DFT results

At the rev-vdW-DF2 level, the reaction Ti(N(CH3)2)3(Cp)* → Ti(N(CH3)2)2(Cp)* + N(CH3)2* on Si-terminated C54-TiSi2(111) precovered with 8.8 Cl per nm² (slab area 1.82 × 10⁻¹⁴ cm² per cell) (remark: this method missed its lab check on clean surfaces' barriers; the surface itself rearranges; counts from the reactant's rearranged layer; the top may be too high, as its layer is in a higher form than the reactant's; may include a further rebuilding of the surface; it binds differently on the clean surface) shows a transition-state energy relative to that on the clean surface, both referenced to the gas phase of 0.65 eV. At the rev-vdW-DF2 level, the reaction Ru(Me-amd)2(CO)2* + O* → Ru(CH3NC(CH3)NCH2)(Me-amd)(CO)2* + OH* on Ru(0001) precovered with 7.5 O per nm² (1.59 nm² cell, Me-amd: N,N'-dimethylacetamidinate) (remark: this method missed its lab check on clean surfaces' barriers; the clean surface was searched harder than the layer; the clean surface's cell may differ in width) shows a transition-state energy relative to that on the clean surface, both referenced to the gas phase of 2.27 eV. According to rev-vdW-DF2, the reaction Ni(CH2CHCH2)(Cp)* → Ni(CH2CHCH2)* + (Cp)* on Ni-terminated δ-Ni2Si(100) (axes b < a < c) precovered with 7.6 H per nm² (slab area 1.05 × 10⁻¹⁴ cm² per cell) (remark: this method missed its lab check on clean surfaces' barriers; the layer rearranges into a higher form than its reference, and a lower one may exist; it binds differently on the clean surface) has a transition-state energy relative to that on the clean surface, both referenced to the gas phase of 1.17 eV. According to r2SCAN+rVV10//rev-vdW-DF2, the reaction AlH3(N(CH3)3)* → AlH3* + N(CH3)3* on Ir(111) precovered with 3.1 acac per nm² (1.61 nm² cell, acac: acetylacetonate) (remark: the same calculation in rev-vdW-DF2 missed its lab check on clean surfaces' barriers; the layer has a lower arrangement that the search missed; the barrier may be far too high, as the path may not begin at the reactant's lowest pose; the layer rearranges into a higher form than its reference, and a lower one may exist; the search may have missed a lower arrangement of the layer; only an estimate, as no saddle converged; the clean surface's cell may differ in width; the clean surface's value is doubtful) has a transition-state energy relative to that on the clean surface, both referenced to the gas phase of 0.93 eV.